Computed values

crystal, case, method, quadrupole coupling eQVzz/h of ²⁷Al [MHz], net spin on the atom (in its Voronoi cell) [electrons]
AlN, "S replacing N neighboring a N-site vacancy, charge +1, spin 1/2, about C1 symmetry, nucleus: Al with 3 N at 1.87 to 1.89 Å, 3.12 Å from the atom with the most spin", r2SCAN on HSE06 geometries, 10.3, 0.155